We ran r²SCAN on Ga7Al9SiAs15 (No. 160) and found that its density is 4.28 g cm⁻³, its energy relative to the most stable decomposition products is 32 meV/atom, its crystal binding energy relative to isolated atoms is 3.61 eV per atom and its electronic DOS g(E_F) is 0.17 per eV per atom.
When the rubidium scandium oxide RbSc15O4 (No. 187) is calculated with r²SCAN, the average volume per atom is 21 Å³ per atom.
When a (211)-oriented surface of thallium magnesium oxide Tl2MgO4 (No. 91) is calculated with r²SCAN, the surface formation energy is 1.1 J/m².
We ran r²SCAN+rVV10 on KNa2Sc4Cu5Sn5 (No. 156) and found that its magnetic moment per atom is 0.0 μ_B/atom.
When Br on S's site in YAlS3 (C2/c) is calculated with a hydrogen-like model (on r²SCAN+rVV10's band mass) (remark: a hydrogen-like estimate), the bromine donor binding energy below the conduction band edge with the HSE06 hybrid functional is 0.08 eV and the HSE06 energy separation between the deepest defect level and the nearest band edge is 0.08 eV.
We ran r²SCAN on the gallium aluminum oxide GaAl3O6 (No. 12) and found that its shear modulus is 104 GPa and its Young's modulus is 266 GPa.
We ran r²SCAN+rVV10 on GeOsSe (No. 31) and found that its density is 10.92 g cm⁻³, its energy relative to the most stable decomposition products is 1 meV/atom and its crystal binding energy relative to isolated atoms is 5.30 eV per atom.
We ran r²SCAN on a (011)-oriented surface of Zr6AgAu2 intermetallic (No. 69) and found that its surface formation energy is 1.8 J/m².
We ran r²SCAN+U on a neutral oxygen vacancy defect in potassium iron tungsten oxide K6FeW2O12 (No. 12) and found that its total magnetic moment difference (cell with one vacancy minus perfect cell) is 0.00 μ_B.
When pyrochroite Mn(OH)2 (P-3m1) is calculated with r²SCAN+U+rVV10, the theoretical minimum vertical gap between the valence and conduction bands is 2.48 eV.
We ran HSE06+D3 on the silver copper iodide AgCuI2 (No. 122) and found that its average volume per atom is 30 Å³ per atom.
When the strontium zinc sulfide SrZn15S16 (No. 156) is calculated with r²SCANh, the density is 4.02 g cm⁻³ and the energy relative to the most stable decomposition products is 65 meV/atom.
We ran r²SCAN on Hf7AsO16 (001) (No. 1) and found that its surface formation energy is 1.2 J/m².
When the tantalum vanadium oxide TaVO4 (No. 119) is calculated with HSE06, the maximum on-site magnetic moment is 1.54 μ_B, the magnetic polarization J is 0.00 T and the E(lowest non-FM order) − E(FM) is -1 meV per magnetic atom.
We ran r²SCAN+rVV10 on BaRh2Sb2 (C2/c) and found that its magnetic moment per atom is 0.0 μ_B/atom.
When Mg11InSe4S8 (P1) is calculated with r²SCANh, the theoretical bandgap energy is 1.4 eV.